crystal & space group & case & functional & remark & equilibrium activation energy of diffusion by Ta vacancies, from its most stable site (Ta-rich) [eV] & equilibrium activation energy of diffusion by Ta vacancies, from its most stable site (N-rich) [eV] \\
\hline
Ta2N & P-31m & Mg solute, Δμ_i ≤ 0 and vacancy E_f ≥ 0 as the only bounds on the rich limits, no limits from other compounds & optB86b-vdW on r2SCAN geometries & the same calculation in r2SCAN missed its lab check & 6.35 & 4.80 \\